formula, space group, theory, remark, net magnetic moment [μB/atom]
Zr3O2, Cm, DFT (r2SCAN), -, 0.0
Ni2NbO5, P-1, r2SCAN+U, -, 0.4
AlRhZrO5, Pbam, DFT (r2SCAN), -, 0.0
LiVCo2, Fm-3m, DFT-PBEsol, -, 0.0
Mg2Ta7V2Be32C26, P4/mmm, DFT-PBEsol, -, 0.0
Hf2TiC3, P-3m1, DFT (r2SCAN), -, 0.0
PrCd3O5, Cmcm, DFT (r2SCAN), 4f moments left out; the magnetic order is undecided, 0.1
CuAu5Se3, Pnma, r2SCAN+rVV10, -, 0.0
Tl3GaSb4, I-43m, r2SCAN+rVV10, -, 0.0
Ga2RuO7, Pa-3, r2SCAN+rVV10, -, 0.0
NaBaAlWO6, P6_3mc, DFT (r2SCAN), -, 0.0
BaAg4O3, I-4, DFT (r2SCAN), -, 0.0
Si3S4, I-4, r2SCAN+rVV10, -, 0.0
CrVF8, P21, r2SCAN+U+rVV10, -, 0.0
Ag2InAlO4, C2/c, DFT (r2SCAN), -, 0.0
Sc3MnC4, Immm, DFT (r2SCAN), -, 0.0
La2GeTe4, P4/mmm, r2SCAN+rVV10, -, 0.0
ScRu3Ge, Pnma, DFT (r2SCAN), -, 0.0
rock-salt scandium arsenide, Fm-3m, MS2, -, 0.0
WNi3P5, C2/m, r2SCAN+rVV10, -, 0.0
CuMnInO3, R3m, r2SCAN+U, -, 0.0
Fe3Co4Si, P4/mbm, DFT (r2SCAN), -, 1.9
SrSi8, P-3m1, DFT (r2SCAN), -, 0.0
Cu2RuO4, P2/m, DFT (r2SCAN), -, 0.0